DFT results

Compound, Space group, System, Method, Remark, Paramagnet's Seebeck coefficient at 600 K by DMFT [μV/K]
tetragonal AlFeSi, I4mm, -, "r2SCAN+DMFT at 600 K with a fixed double counting, paramagnetic, with an assumed rate for phonons", -, -64
awaruite (FeNi3), -, "double counting: fixed, bands: pbesol, kelvin: 600", "PBEsol+DMFT at 600 K with a fixed double counting, paramagnetic, with an assumed rate for phonons", sensitive to the assumed scattering, 33